DFT results

* AuCoFe3Pd [Amm2, #38]: PET-OMat-S (machine-learned potential) bulk modulus B 128 GPa
* AlGeZn [P4mm, #99], on the lattice of ZnLiAl: DFT (PBEsol) (remark: doubtful) DOS near E_F (about ±0.2 eV) 0.378 states/eV per atom, mean Fermi speed 10.46 10⁵ m/s
* delta-CuTi, +3.6% uniaxial strain along [100]: DFT (PBEsol) (remark: doubtful: the average over energy may be far from the value at the Fermi level itself, and can even change the other way) DOS near E_F (about ±0.2 eV) 1.123 states/eV per atom
* LiNbO6RbTa [R3, #146], on the lattice of KLiTaNbO6: DFT (PBEsol) average nearest-neighbor distance 2.000 Å, average distance from the Rb site to its 12 nearest neighbors 2.807 Å
* N3TiVZr [P3m1, #156], +1.6% uniaxial strain along [1-100]: MS2 DOS near E_F (about ±0.2 eV) 0.508 states/eV per atom
* Al2N4ScY [P2/m, #10]: mBJ hole conductivity effective mass (directional harmonic mean) 0.562 m_e
* C3Ge2Mo [P6_3mc, #186]: PET-OMat-S (machine-learned potential) formation energy 0.53 eV per atom
* O7Sc3Ta [C222_1, #20]: MACE-MPA-0 (machine-learned potential) (remark: without LO-TO splitting) highest Γ-point phonon frequency 921 cm^-1
* BeMgS4Zn2 [R3m, #160]: DFT (PBEsol) (remark: without LO-TO splitting) highest Γ-point phonon frequency 597 cm^-1
* CoNiRu2Si4 [Pm, #6]: DFT (PBEsol) calculated energy gap 0.00 eV
* zinc-blende BN: r2SCAN meta-GGA calculated energy gap 5.01 eV; vs experiment: band gap = 6.4 eV (zincblende, 300 K)
* Au4Co5Sn3 [P3m1, #156]: DFT (PBEsol) formation energy 0.18 eV per atom